LuOF (space group Fddd), ion: F, by: vacancy; the learned potential PET-MAD (on structures that it relaxed and DFT didn't); activation energy for F vacancy hopping (machine-learned force field): 0.12 eV